Simulation summary

r2SCAN meta-GGA gives an O atom (bonded to 3 In; to 4 In without the defect; 3.21 Å from the defect) at an O vacancy (charge 0; the missing O was bonded to 2 In and 2 Zn; nearest metals In at 1.6 Å, In at 1.9 Å, Zn at 2.4 Å, Zn at 3.1 Å and Ga at 3.6 Å) in low-density non-crystalline InGaZnO4 (mass density 5.53 g/cm³) (remark: not checked against measurements; a learned potential made the glass; with the core hole its sign may differ) an initial-state O 1s binding-energy shift (relative to its element's mean in the defect-free film) of -0.59 eV and an initial-state O 1s binding-energy shift (relative to the same atom without the defect) of -0.14 eV.